We ran HSE06 on oxygen vacancy (V_O) close to the interface between amorphous HfO2 and amorphous InGa3Zn2O8 (distance to interface 2 = 0.9 Å, in a-HfO2, nearest neighbors 2 × Hf, 1 × Zn) (remark: one site in one model; one charge is only metastable; not converged with the cell's size; this method missed its lab check) and found that its (+1/0) charge transition level above the a-InGa3Zn2O8 VBM is 2.91 eV, its EC − Et (+1/0, a-InGa3Zn2O8) is -0.04 eV, its (+1/0) charge transition level above the a-HfO2 VBM is 2.83 eV and its EC − Et (+1/0, a-HfO2) is 2.72 eV. We ran rev-vdW-DF2 on I in place of one Ti atom 5.1 Å below the Si/Ti-terminated Ti5Si3(0001) surface (I relaxes off the site) (remark: a whole plane shifted sideways, so it may depend on the slab's size) and found that its height h of I above the top atoms of the bare surface is -4.10 Å, its off-centre displacement of the iodine atom is 1.47 Å, its I–Ti NN distance is 2.63 Å, its I–Si NN distance is 2.91 Å, its net Bader charge of I is -0.75 e and its Δr_max (host atoms) is 0.55 Å. We ran binary-encounter-Bethe (BEB) theory on Hartree-Fock orbitals with an ωB97M-V threshold on gaseous Ta(NtBu)H2 (name: (tert-butylimido)dihydridotantalum) (remark: not checked against measurements; Hartree-Fock's electronic state may differ from DFT's) and found that its total ionization cross section at an incident electron energy of 8 eV is 0.0911 Å², its total ionization cross section at an incident electron energy of 10 eV is 0.387 Å², its total ionization cross section at an incident electron energy of 12 eV is 1.09 Å², its total ionization cross section at an incident electron energy of 15 eV is 3.09 Å², its total ionization cross section at an incident electron energy of 20 eV is 7.36 Å² and its total ionization cross section at an incident electron energy of 30 eV is 13.2 Å². When the gas-phase dissociative ionization e⁻ + AlMe(NEt2) → Al(NEt2)⁺ + CH3 + 2 e⁻ is calculated with B2GP-PLYP-D3(BJ)//ωB97X-D3(BJ) (remark: not checked against measurements), the thermodynamic threshold energy at 0 K is 9.21 eV.